At the HSE12s level, FeRhCoSi (F-43m) (+1% uniaxial strain along [001]) shows a density of states within about 0.2 eV of the Fermi level of 0.120 states/eV per atom, a spin polarisation near the Fermi level of 100 %, a largest spin moment on one atom of 3.696 μB, an energy relative to the unstrained cell of 0.684 meV/atom and a uniaxial stress, positive in tension of 1.790 GPa.
According to DFT (PBEsol), intermetallic Y₃RuZn₂ (P4/mmm) has a bulk modulus of 80 GPa.